DFT results

r2SCAN+rVV10 predicts that TiCoSn (space group Pnma) has an energy of formation of -0.31 eV per atom.
r²SCAN predicts that ZrRhAl5 (space group P4/mmm) has an energy of formation of -0.69 eV per atom.
GGA-PBEsol predicts that Ru3Pd4 (space group C2/m) has an energy of formation of 0.13 eV per atom.
HSE predicts that Li6Zn5Sn (space group Immm) has an energy of formation of -0.18 eV per atom.
GGA-PBEsol predicts that Ag2PbBr4 (space group C2/m) has an energy of formation of -0.64 eV per atom.
r²SCAN predicts that ordered Nb3Se0.25S0.75 (space group Fm-3) has an energy of formation of -0.24 eV per atom.
GGA-PBEsol predicts that Zn3Al3AsP2S3 (space group Cm) has an energy of formation of -0.68 eV per atom.
HSE gives Mn2SSe2 (space group R-3m) (remark: doubtful: it includes the strain energy of another functional's geometry) an energy of formation of -0.71 eV per atom.
r2SCAN+rVV10 predicts that YMn2Ga4 (space group I4/mmm) has an energy of formation of -0.42 eV per atom.
r²SCAN predicts that Pu2Rh2In (space group P4/mbm) has an energy of formation of -0.69 eV per atom.
GGA-PBEsol gives Mg2Zn3S2O3 (space group P1) an energy of formation of -1.53 eV per atom.
PET-OMat-S (machine-learned potential) gives Sc2CoAl4Ge2 (space group I4/mmm) an energy of formation of -0.60 eV per atom.
MS-PBEl predicts that PuTa2Rh9 (space group P-3m1) (remark: doubtful: it includes the strain energy of another functional's geometry) has an energy of formation of -0.58 eV per atom.
GGA-PBEsol gives TcP3 (space group Pnma) an energy of formation of -0.54 eV per atom.
HSE gives MnNi3 (space group P63/mmc) (remark: doubtful: it includes the strain energy of another functional's geometry) an energy of formation of -0.20 eV per atom.
PET-OMat-S (machine-learned potential) gives CdZn3Se2Te2 (space group R3m) an energy of formation of -0.56 eV per atom.
RPA@r2SCAN gives Al4B2N2AsP3 (space group P1) an energy of formation of -0.66 eV per atom.
GGA-PBEsol predicts that CsCuCdSeS (space group C2/m) has an energy of formation of -0.69 eV per atom.
vdW-DF2 gives V2CuGa (space group P21/m) (remark: doubtful: it includes the strain energy of another functional's geometry) an energy of formation of 0.06 eV per atom.
MS-B86bl gives HfTa5Mo4 (space group P4/mmm) (remark: doubtful: it includes the strain energy of another functional's geometry) an energy of formation of -0.12 eV per atom.
GGA-PBEsol gives Ba3P2O2Se6 (space group P-3m1) an energy of formation of -1.52 eV per atom.
vdW-DF-C09 gives YScIr (space group P-62m) (remark: doubtful: it includes the strain energy of another functional's geometry) an energy of formation of -0.76 eV per atom.
r²SCAN gives ordered SrAl0.5Ga0.5P2O8 (space group C2/m) an energy of formation of -2.64 eV per atom.
PET-OMAD-S (machine-learned potential) predicts that Cu8AgPd5In6Sn4 (space group Pm) has an energy of formation of -0.04 eV per atom.